Simulation summary

crystal & system & method & remark & result \\
\hline
I(ads) on tetragonal MoSi2(112) with Si termination and 14.5 F(ads) per nm² already present & in-plane cell area 1.24 nm² & r²SCAN+rVV10//rev-vdW-DF2 & the same calculation in rev-vdW-DF2 missed its lab check on clean surfaces; the surface itself rearranges; the layer rearranges into a higher form than its reference, and a lower one may exist; the layer has a lower arrangement that the search missed; may include a further rebuilding of the surface & adsorption energy (negative if bound) -2.17 eV; change in adsorption energy from the clean surface (positive if weaker) 0.63 eV \\
CH3 adsorbed on Si-terminated NiSi2(111) precovered with 5.2 CH3 per nm² & 1.15 nm² cell & r²SCAN+rVV10//rev-vdW-DF2 & the same calculation in rev-vdW-DF2 missed its lab check on clean surfaces & adsorption energy (negative if bound) -2.40 eV; change in adsorption energy from the clean surface (positive if weaker) 0.31 eV \\
H2 adsorbed on Ir(211) precovered with 9.1 H per nm² & 1.09 nm² cell & optB88-vdW//rev-vdW-DF2 & the same calculation in rev-vdW-DF2 missed its lab check on clean surfaces & adsorption energy (negative if bound) -0.09 eV \\
SiH4 adsorbed on Ni-terminated δ-Ni2Si(100) (axes b < a < c) precovered with 13.4 Si per nm² & 1.05 nm² cell & optB88-vdW//rev-vdW-DF2 & the same calculation in rev-vdW-DF2 missed its lab check on clean surfaces & adsorption energy (negative if bound) -0.34 eV \\
Ta(NMe2)5 adsorbed on bare Cu2O(111) & coverage 0.81 per nm², intact & r²SCAN+rVV10 & not checked against measurements & adsorption energy (negative if bound) -2.44 eV \\
AlI adsorbed on Al-terminated NiAl(100) & - & RPBE//rev-vdW-DF2 & the same calculation in rev-vdW-DF2 missed its lab check & adsorption energy (negative if bound) -2.54 eV; formation energy (against Al(s), HI(g) and H2(g)) -2.14 eV \\
SiH2Cl2 adsorbed on GaN(0001), with H on three in four of the top Ga atoms & coverage 0.95 per nm², intact & ωB97M-V//r²SCAN+rVV10 & not checked against measurements; the slab has an unscreened polarization field; at best metastable, as a reacted form is lower in r2SCAN+rVV10; a bond of the surface opens & adsorption energy (negative if bound) -0.82 eV \\
NH2 adsorption on the bare tetragonal-phase SrTiO3(001) slab, SrO termination & undissociated, 0.83 molecules/nm² & ωB97M-V//r²SCAN+rVV10 & not checked against measurements; the real surface's reconstruction is left out & adsorption energy (negative if bound) -0.50 eV \\
SiH3Cl adsorbed on the Ni/Si-terminated (111) surface of NiSi precovered with 1.9 dmap per nm² & 1.54 nm² cell, dmap: 1-dimethylamino-2-propoxide & RPBE//rev-vdW-DF2 & the same calculation in rev-vdW-DF2 missed its lab check on clean surfaces; the layer has a lower arrangement that the search missed & adsorption energy (negative if bound) 0.40 eV \\
Si3H8 adsorbate on the CoSi(100) slab with mixed Co–Si termination and a pre-existing adlayer of 3.4 CH2CHCH2 units per nm² & in-plane cell area 1.17 nm² & rev-vdW-DF2 & this method missed its lab check on clean surfaces; the layer rearranges into a higher form than its reference, and a lower one may exist; it may split as it lands & adsorption energy (negative if bound) -1.65 eV \\
adsorbed HBr on bare Ni(100) & undissociated, 1.04 molecules/nm² & vdW-DF2 & the same calculation in r2SCAN+rVV10 missed its lab check; at best metastable, as a reacted form is lower in r2SCAN+rVV10 & adsorption energy (negative if bound) -0.22 eV \\
Ru(EtCp)2 adsorbed on fluorinated rutile TiO2(110), with 5.2 terminal F and 5.2 bridging F per nm² & undissociated, 0.87 molecules/nm² & r²SCAN+rVV10 & not checked against measurements; the gap nearly closes, so it's sensitive to the cell and method; depends on the slab's thickness; the surface is metastable, as it has a lower form & adsorption energy (negative if bound) -1.42 eV \\
BF3 adsorbed on bare β-Si3N4(0001) & coverage 0.67 per nm², intact & ωB97M-V//r²SCAN+rVV10 & not checked against measurements; the surface is metastable, as it has a lower form; at best metastable, as a reacted form is lower in r2SCAN+rVV10 & adsorption energy (negative if bound) -0.43 eV \\
CH2CHNH2 on the Co/Si-terminated (110) surface of CoSi2 & - & r²SCAN+rVV10//rev-vdW-DF2 & the same calculation in rev-vdW-DF2 missed its lab check & adsorption energy (negative if bound) -1.80 eV; formation energy (against CH4(g), NH3(g) and H2(g)) 1.33 eV \\
atomic N adsorbed on α-cristobalite SiO2(101) with 4.9 Si-H per nm² & 0.61 adsorbates per nm² & HSE06-D3//r²SCAN+rVV10 & not checked against measurements; at best metastable, as a reacted form is lower in r2SCAN+rVV10; a bond of the surface opens & adsorption energy (negative if bound) -0.37 eV; adsorption energy (against half a free N2 molecule) 4.53 eV \\
CH3CH(CH3)OH adsorbed on Cl-precovered Mo(110) with 8.0 Cl atoms per nm² & in-plane cell area 1.12 nm² & RPBE//rev-vdW-DF2 & the same calculation in rev-vdW-DF2 missed its lab check on clean surfaces; the layer rearranges into a higher form than its reference, and a lower one may exist & adsorption energy (negative if bound) 0.69 eV; change in adsorption energy from the clean surface (positive if weaker) 0.82 eV \\
CH3OH adsorbed on Cl-precovered Ru(0001) with 5.9 Cl atoms per nm² & in-plane cell area 1.02 nm² & rev-vdW-DF2 & this method missed its lab check on clean surfaces & adsorption energy (negative if bound) -0.90 eV; change in adsorption energy from the clean surface (positive if weaker) -0.14 eV \\
XeF2 on the bare In2O3(111) surface, bixbyite structure & undissociated, 0.56 molecules/nm² & RPBE-D3//r²SCAN+rVV10 & not checked against measurements; at best metastable, as a reacted form is lower in r2SCAN+rVV10 & adsorption energy (negative if bound) -0.66 eV \\
PH3 adsorbed on AlN(10-10), with one F on each top Al and one H on each top N & coverage 1.08 per nm², intact & r²SCAN+rVV10 & not checked against measurements & adsorption energy (negative if bound) -0.40 eV \\
AlH2F on the Al/Ru-terminated (110) surface of RuAl & - & r²SCAN+rVV10//rev-vdW-DF2 & the same calculation in rev-vdW-DF2 missed its lab check; the slab's lower magnetic state isn't used & adsorption energy (negative if bound) -4.31 eV; formation energy (against Al(s), HF(g) and H2(g)) -4.63 eV \\
Cl2 on a suspended single layer of WS2 & undissociated, 0.72 molecules/nm² & HSE06-D3//r²SCAN+rVV10 & not checked against measurements & adsorption energy (negative if bound) -0.31 eV \\
CH3OH adsorbed on Rh(111) precovered with 1.3 hfac per nm² & 1.57 nm² cell, hfac: hexafluoroacetylacetonate & r²SCAN+rVV10//rev-vdW-DF2 & the same calculation in rev-vdW-DF2 missed its lab check on clean surfaces; the slab's lower magnetic state isn't used & adsorption energy (negative if bound) -1.34 eV \\
SiHMe3 adsorbed on hydroxylated wurtzite ZnO(0001), with 5.6 bridging OH per nm² & undissociated, 0.92 molecules/nm² & ωB97M-V//r²SCAN+rVV10 & not checked against measurements; the slab has an unscreened polarization field; at best metastable, as a reacted form is lower in r2SCAN+rVV10 & adsorption energy (negative if bound) -0.58 eV \\
Rh(CH2CHCH2)(CO)2 adsorbate on the RhAl(110) slab with mixed Al–Rh termination and a pre-existing adlayer of 2.0 CH3CH(CH2)CH3 units per nm² & in-plane cell area 1.01 nm² & optB88-vdW//rev-vdW-DF2 & the same calculation in rev-vdW-DF2 missed its lab check on clean surfaces; the layer rearranges into a higher form than its reference, and a lower one may exist & adsorption energy (negative if bound) -3.10 eV; change in adsorption energy from the clean surface (positive if weaker) -0.20 eV \\
HNMe2 adsorbed on hydroxylated MgO(111), with 13.1 bridging OH per nm² & undissociated, 1.09 molecules/nm² & r²SCAN+rVV10 & not checked against measurements & adsorption energy (negative if bound) -0.47 eV \\
CO on clean diamond(100) with an (2×1) reconstruction of unbuckled dimers & undissociated, 0.99 molecules/nm² & HSE06-D3//r²SCAN+rVV10 & the same calculation in r2SCAN+rVV10 missed its lab check & adsorption energy (negative if bound) -1.54 eV \\
CHF3 at the mono-Cl-terminated Si(111) surface, one Cl per topmost Si & undissociated, 0.87 molecules/nm² & RPBE-D3//r²SCAN+rVV10 & not checked against measurements & adsorption energy (negative if bound) -0.13 eV \\
MoF5 adsorbate on the Si termination of Mo3Si(110) with an existing N(CH3)2 adlayer (3.0 N(CH3)2 nm⁻²) & in-plane cell area 1.35 nm² & r²SCAN+rVV10//rev-vdW-DF2 & the same calculation in rev-vdW-DF2 missed its lab check on clean surfaces; the layer rearranges into a higher form than its reference, and a lower one may exist & adsorption energy (negative if bound) -2.92 eV \\
adsorbed Al(Me-amd)Cl2 on the aluminum-terminated (10-11) face of Ni2Al3 & Me-amd: N,N'-dimethylacetamidinate & rev-vdW-DF2 & this method missed its lab check & adsorption energy (negative if bound) -2.71 eV; formation energy (against Al(s), CH4(g), NH3(g), HCl(g) and H2(g)) -1.77 eV \\
B2H6/GaAs(110), clean surface & undissociated, 0.74 molecules/nm² & HSE06-D3//r²SCAN+rVV10 & the same calculation in r2SCAN+rVV10 missed its lab check & adsorption energy (negative if bound) -0.42 eV \\
HNMe2 adsorbed on InP(100)-(2×2), ending in P dimers with one H each & undissociated, 0.72 molecules/nm² & HSE06-D3//r²SCAN+rVV10 & not checked against measurements & adsorption energy (negative if bound) -0.67 eV \\
SiH3N(CH3)2 adsorbed on Si-terminated MnP-type RhSi(011) (axes b < a < c) precovered with 3.8 PF3 per nm² & 1.58 nm² cell & RPBE//rev-vdW-DF2 & the same calculation in rev-vdW-DF2 missed its lab check on clean surfaces; the layer rearranges into a higher form than its reference, and a lower one may exist; an adsorbed state may be short-lived; it may split as it lands & adsorption energy (negative if bound) 0.99 eV; change in adsorption energy from the clean surface (positive if weaker) 1.60 eV \\